Simulation summary

Q: What does HSE06 on r2SCAN geometries give for a Zn atom (bonded to 5 O; 3.94 Å from the defect) at an O vacancy (charge 0; the missing O was bonded to 1 Ga and 2 Zn; nearest metals Ga at 1.5 Å, Zn at 1.7 Å, Zn at 2.2 Å, Zn at 3.1 Å and Zn at 3.2 Å) in non-crystalline In–Ga–Zn oxide with [In]:[Ga]:[Zn] = 1:1:4 (remark: such values missed their lab check; a learned potential made the glass)?
A: The zinc-67 quadrupolar coupling C_Q is -28.9 MHz.

Task: estimate the DFT-r2SCAN result for o-HfO2 (Pca21) with 6.25 cation % Y filled layer by layer into adjacent cation planes stacked along [001] and compensating vacancies at 1.56% of the O positions (polarization flipped uniformly in a stress-free Hf30Y2O63 cell, polar layers and nonpolar spacers trading roles) (remark: not checked against measurements).
Answer: energy difference between the reversed and initial states at fixed dopant positions 10.4 meV per formula unit and spontaneous polarisation along c, taken as half the switched charge 47.8 μC/cm²